Crystal; Symmetry; System; Theory; Remark; Result
LaAgCu; P-6m2; -; r2SCAN; -; "density of states within about 0.2 eV of the Fermi energy 0.668 states/eV per atom; average electron speed at the Fermi level 5.094 10⁵ m/s"
ScNbSe4; P-6m2; -1.2% equibiaxial strain in (0001); LDA; -; density of states within about 0.2 eV of the Fermi energy 0.997 states/eV per atom
B2 YRh; Pm-3m; -; LDA; doubtful; "density of states within about 0.2 eV of the Fermi energy 0.517 states/eV per atom; average electron speed at the Fermi level 4.880 10⁵ m/s"
ThIr2Si2; P4/nmm; -; r2SCAN; -; density of states within about 0.2 eV of the Fermi energy 0.468 states/eV per atom
MoTeSe; P3m1; -; r2SCAN+rVV10; doubtful; density of states within about 0.2 eV of the Fermi energy 0.288 states/eV per atom
SrCo2; Fd-3m; -; LDA; -; "density of states within about 0.2 eV of the Fermi energy 1.607 states/eV per atom; spin polarization near the Fermi level -67.20 %; maximum local spin moment 1.259 μ_B; G_Hill 21.91 GPa; polycrystalline Young's modulus (Hill) 60.74 GPa; elastic tensor component C11 115.0 GPa"
Si5Sn; R32; -; PBE; -; density of states within about 0.2 eV of the Fermi energy 0.390 states/eV per atom
ScBN2; P-6m2; in the unit cell of AlBN2; rev-vdW-DF2; -; "density of states within about 0.2 eV of the Fermi energy 0.439 states/eV per atom; average electron speed at the Fermi level 2.557 10⁵ m/s"
silver cobaltite; P4/mmm; -; LDA; not the ground state; "density of states within about 0.2 eV of the Fermi energy 1.082 states/eV per atom; average electron speed at the Fermi level 2.063 10⁵ m/s; spin polarization near the Fermi level -71.56 %; maximum local spin moment 2.648 μ_B"
Al2NAs; P-4m2; -; LAK; -; density of states within about 0.2 eV of the Fermi energy 0.094 states/eV per atom
SnIn2Se4; -; two-dimensional crystal; PBEsol; -; density of states within about 0.2 eV of the Fermi energy 0.268 states/eV per atom
CoSbO4; I-4m2; +1.6% biaxial strain in the (100) plane; PBE; -; "density of states within about 0.2 eV of the Fermi energy 0.381 states/eV per atom; spin polarization near the Fermi level -51.95 %; strain energy Es 5.763 meV atom⁻¹; average in-plane stress (tensile positive) 4.825 GPa"